At the MS-PBEl level, monoclinic Ag$_5$Pd$_5$Mg$_2$ in C2/m (remark: doubtful: it includes the strain energy of another functional's geometry) shows an enthalpy of formation of -0.3 eV atom⁻¹.